When FeGa₇Se₈ [Cm] (middle pair) is calculated with PBE+D3(BJ), the pair association energy (negative favors association) is 0.037 eV.
When Ge₂HfO₁₆Si₂Sn₃ [Pmm2] is calculated with vdW-DF-cx, the electron effective mass m* is 0.26 m0.